First-principles data

LaIn2BiTe3S in Pm; r²SCAN; E<sub>f</sub>: -0.79 eV/atom
K2HgSiS3Se in Cm; HSE06; E<sub>f</sub>: -0.88 eV/atom
NaRhF6 in R-3; SevenNet-l3i5 (machine-learned potential); E<sub>f</sub>: -1.83 eV/atom
Hf<sub>3</sub>TiCN<sub>2</sub> in I4mm, no. 107; PBEsol; E<sub>f</sub>: -1.36 eV/atom
ordered Ba<sub>3</sub>Mg<sub>0.5</sub>Zn<sub>0.5</sub>O<sub>4</sub> in R32, no. 155; HSE06; E<sub>f</sub>: -2.40 eV/atom
PbScO<sub>2</sub>F in P2<sub>1</sub>/m, no. 11; PBEsol; E<sub>f</sub>: -2.70 eV/atom
Cu<sub>8</sub>Ge in I4/mmm, no. 139; vdW-DF-cx; E<sub>f</sub>: -0.01 eV/atom
Ni3Sn-type Ti<sub>3</sub>In; rSCAN; E<sub>f</sub>: -0.18 eV/atom
Be3Cd3S5Se in P3m1; PET-OMAD-S (machine-learned potential); E<sub>f</sub>: -0.70 eV/atom
InGa3Te10 in Cm; LDA (remark: doubtful: it includes the strain energy of another functional's geometry); E<sub>f</sub>: -0.17 eV/atom
W<sub>2</sub>PtPd<sub>3</sub> in Pmm2, no. 25; r²SCAN; E<sub>f</sub>: -0.14 eV/atom
SrLaIr in P3m1, no. 156; vdW-DF-C09; E<sub>f</sub>: -0.29 eV/atom
Fe<sub>5</sub>Ir in C2/m, no. 12; vdW-DF-C09 (remark: doubtful: it includes the strain energy of another functional's geometry); E<sub>f</sub>: 0.00 eV/atom
ordered Sc<sub>0.25</sub>In<sub>0.375</sub>Ga<sub>0.375</sub>N in P3m1, no. 156; LDA (remark: doubtful: it includes the strain energy of another functional's geometry); E<sub>f</sub>: -0.77 eV/atom
pyrite-type PdN<sub>2</sub>; LDA (remark: doubtful: it includes the strain energy of another functional's geometry); E<sub>f</sub>: 0.17 eV/atom
Ag<sub>5</sub>Sn in R32, no. 155; mBEEF (remark: doubtful: it includes the strain energy of another functional's geometry); E<sub>f</sub>: -0.03 eV/atom